{"formula": "Hf2SnSiO8", "sg": "I-4m2", "xc": "PBEsol", "hole conductivity effective mass (directional harmonic mean) [mₑ]": 3.011}
{"formula": "alpha-beryllium chloride", "sg": "Ibam, No. 72", "case": "(001) plane strained biaxially by +3.6%, remaining dimensions unchanged", "xc": "r2SCAN+D3(BJ)", "hole conductivity effective mass (directional harmonic mean) [mₑ]": 3.293, "strain energy per atom [meV per atom]": 3.088, "average in-plane stress (tensile positive) [GPa]": 0.538}